Calculated properties

r2SCAN+U gives Rb4VF6 (space group R-3c) an energy of formation of -2.96 eV per atom.